Calculated properties

Crystal, Symmetry, Theory, Result
Zn3K2SiAs4, "C222, #21", r²SCAN, minimum Si–As interatomic distance 2.41 Å; minimum Zn–As interatomic distance 2.52 Å; minimum K–As interatomic distance 3.46 Å
cesium barium vanadium oxide (Cs4BaV6O18), "R3c, #161", r²SCAN, occupation n_5p per Cs atom 6.0; centre of gravity of the occupied Cs 5p states with respect to the top of the valence band -5.56 eV; occupation n_5p per Ba atom 6.0; centre of gravity of the occupied Ba 5p states with respect to the top of the valence band -9.67 eV; occupation n_3d per V atom 3.0; centre of gravity of the occupied V 3d states with respect to the top of the valence band -2.68 eV